Computed values

An O atom (bonded to 3 In and 1 Ga at 1.86 to 2.46 Å) in amorphous phase of In-Ga-Zn-O with 5:1:3 cation stoichiometry (quenched, defect-free, sample ID 4) was studied in r2SCAN with semicore states (remark: such values missed their lab check; a learned potential made the glass), where its ¹⁷O quadrupolar coupling constant C_Q equals 3.15 MHz.